When orthorhombic Sr₂MgP₂ in No. 72 is calculated with r²SCAN+rVV10, the net magnetic moment is 0.00 μB per atom.
When monoclinic TeSe₂ in No. 5 is calculated with r²SCAN+D4, the net magnetic moment is 0.00 μB per atom.
We ran r²SCAN on cubic antiperovskite Ca₃SnN and found that its net magnetic moment is 0.09 μB per atom.
When rhombohedral Na₂TiO₃ in No. 148 is calculated with r²SCAN, the net magnetic moment is 0.00 μB per atom.